Computed values

rhombohedral Ac2Pd6Si(11-23) in No. 166 / r2SCAN / work function: 3.47 eV
trigonal MnBe2P2 in No. 164 / r2SCAN / calculated band gap: 0.00 eV
hexagonal Ba3Nb2VO9 in No. 186 / r2SCAN / formation energy: -3.12 eV/atom
MnFeCo6 in Amm2 / r2SCAN / volume: 11.4 Å³/atom
monoclinic MnSbS2Br in No. 12 / r²SCAN+rVV10 / largest atomic moment: 4.38 μB / magnetisation: 0.00 T / lead of parallel spins over the best other order: -28 meV per magnetic atom
monoclinic MnIn23As8Se23Br(111) in No. 8 / r²SCAN+rVV10 / surface energy: 0.59 J/m2
NbTeI in C2/m / r²SCAN+D4 / exfoliation energy: 13.6 meV/Å²
monoclinic ZnInAl4As5Te in No. 7 / r2SCAN / volume: 24.6 Å³/atom
Y2WN4 in Pnma, (010) surface / r2SCAN / ionization potential: 3.43 eV
tetragonal MgCu3 in No. 115 / r2SCAN / density: 6.60 g/cm³ / cohesive energy: 3.41 eV/atom / states at Fermi level: 0.345 per eV per atom
LaTeI in Pnma / DD-r²SCANH with spin-orbit coupling / excess of the least direct gap over the band gap by DD-r2SCANH: 0.00 eV
orthorhombic GaTeI(010) in No. 62 / r²SCAN+rVV10 / surface energy: 0.12 J/m2